We ran DFT (r2SCAN) on Sr₂Pd₄Ge₃Bi in P4̄m2 and found that its reflectance (450 nm) is 37 %, its reflectance (550 nm) is 63 %, its reflectance (633 nm) is 68 % and its reflectance (650 nm) is 68 %.